We ran ωB97X-D3(BJ) on the gas-phase ligand exchange AlH(CH3CH(CH3)O)(CH3) + SiH4 → AlH2(CH3CH(CH3)O) + SiH3CH3 and found that its Al-H distance (new bond, first product) is 1.58 angstrom, its first-product Mayer bond order for the newly created Al–H bond is 0.96, its first product's Hirshfeld charge on aluminum is 0.55 e, its new Si–C bond length in the second product is 1.87 angstrom, its Mayer bond order of the second product's new silicon–carbon bond is 1.10 and its Hirshfeld charge at the Si center of the second product is 0.31 e. When the gas-phase ligand-exchange reaction AlH(CH<sub>3</sub>)<sub>2</sub> + SiH(CH<sub>3</sub>)<sub>3</sub> → AlH<sub>2</sub>(CH<sub>3</sub>) + Si(CH<sub>3</sub>)<sub>4</sub> is calculated with ωB97X-D3(BJ), the Al-H distance (new bond, first product) is 1.59 angstrom, the first-product Mayer bond order for the newly created Al–H bond is 0.95, the first product's Hirshfeld charge on aluminum is 0.52 e, the new Si–C bond length in the second product is 1.88 angstrom, the Mayer bond order of the second product's new silicon–carbon bond is 1.12 and the Hirshfeld charge at the Si center of the second product is 0.39 e.